Simulation summary

crystal & symmetry & case & method & remark & result \\
\hline
B6As5Sb & Cm & -2% biaxial strain in the (001) plane & r²SCAN & - & directionally averaged hole effective mass (harmonic mean) 0.222 m0; energy relative to the unstrained structure 11.85 meV per atom; ⟨σ_∥⟩ (tension positive) -6.721 GPa \\
GeH2Cl2 & C2/m & - & rVV10 & doubtful & directionally averaged hole effective mass (harmonic mean) 3.961 m0 \\
C2H12Ga2N2 & P21/c & 4 GPa & r2SCAN+D3(BJ) & doubtful & directionally averaged hole effective mass (harmonic mean) 1.768 m0 \\
IrTe6Br3 & R-3c & +0.75% uniaxial strain along [0001] & r2SCAN+rVV10 & - & directionally averaged hole effective mass (harmonic mean) 0.656 m0; energy relative to the unstrained structure 0.301 meV per atom; uniaxial stress (+ tensile, − compressive) 0.446 GPa \\
NiAs-type MgTe & P63/mmc & (0001) in-plane biaxial strain of +3% & TPSS & - & directionally averaged hole effective mass (harmonic mean) 0.283 m0; energy relative to the unstrained structure 14.33 meV per atom; ⟨σ_∥⟩ (tension positive) 2.754 GPa \\
CI2Se4 & Pna21 & 6 GPa & HISS & doubtful & directionally averaged hole effective mass (harmonic mean) 1.374 m0 \\
zircon-type LuVO4 & - & - & r²SCAN & doubtful & directionally averaged hole effective mass (harmonic mean) 6.462 m0 \\
Rb2PdH6 (rubidium palladium hydride) & Fm-3m & (001) in-plane biaxial strain of +0.5% & r²SCAN & doubtful & directionally averaged hole effective mass (harmonic mean) 3.962 m0 \\
Fr2NiH4 (francium nickel hydride) & I4/mmm & 1.5 GPa & GGA-PBEsol & doubtful & directionally averaged hole effective mass (harmonic mean) 5.631 m0 \\
Mg3Si2GeP6 & C2 & - & HSE & doubtful & directionally averaged hole effective mass (harmonic mean) 0.715 m0 \\
TaVO5 & Pmc21 & +1.5% biaxial strain in the (001) plane & DFT-LDA & doubtful & directionally averaged hole effective mass (harmonic mean) 5.592 m0 \\
ordered PbHf0.5Zr0.5F6 & C222 & - & MGGAC & doubtful & directionally averaged hole effective mass (harmonic mean) 0.957 m0 \\